DFT results

Calculations on a Br(Se) center in ordered NbS₁.₅Se₀.₅ (P3m1) (site fraction 1/4) with optB88-vdW (remark: doubtful: it includes the strain energy of another functional's geometry) yield a substitution energy E_sub of -0.92 eV.
Calculations on Sb substituting for Ge in Ge3Si3N8 (P31c) (1 in 6) with SevenNet-l3i5 (machine-learned potential) yield a substitution energy E_sub of 2.60 eV.
With revTPSS, we obtain for a Te(P) center (site 1 of 2) in Mg₃P₂ (Ia-3) (site fraction 1/16) (remark: doubtful: it includes the strain energy of another functional's geometry) a substitution energy E_sub of 0.94 eV.
With GGA-PBEsol, we obtain for Mg substituting for Li in LiBaF3 (Pm-3m) (1 in 8) a substitution energy E_sub of 2.19 eV.
With AM05, we obtain for a C(N) center in ordered Sc₀.₅Al₀.₅N (R-3m) (site fraction 1/14) (remark: doubtful: it includes the strain energy of another functional's geometry) a substitution energy E_sub of 4.49 eV.
Calculations on a Sb(Se) center (site 3 of 6) in ordered W₀.₅Mo₀.₅Te₀.₅Se₁.₅ (P1) (site fraction 1/12) with optB88-vdW (remark: doubtful: it includes the strain energy of another functional's geometry) yield a substitution energy E_sub of 1.87 eV.
With PET-OMat-S (machine-learned potential), we obtain for a Br(Te) center in TaTeF₂ (P4/mmm) (site fraction 1/8) a substitution energy E_sub of -0.72 eV.
With r²SCAN, we obtain for a Zr(Hf) center (site 3 of 5) in Hf₅VC₂N₄ (Cm) (site fraction 1/15) (remark: doubtful: it includes the strain energy of another functional's geometry) a substitution energy E_sub of 0.29 eV.
With r²SCAN, we obtain for an In(Cd) center in CdSiCTe (R3m) (site fraction 1/7) a substitution energy E_sub of -0.68 eV.
Calculations on Te substituting for P in Pd3P (Pnma) (1 in 8) with r2SCAN+D3(BJ)-ATM yield a substitution energy E_sub of 1.71 eV.
Calculations on Bi substituting for Ta in TiTaO4 (Cmmm) (under -1% of biaxial strain in the (100) plane ({110} on the underlying tetragonal axes), 1 in 4) with MACE-MPA-0 (machine-learned potential) yield a substitution energy E_sub of 4.47 eV.
With GGA-PBE, we obtain for S substituting for N in willemite-II Si3N4 (I-43d) (1 in 16) a substitution energy E_sub of 5.09 eV.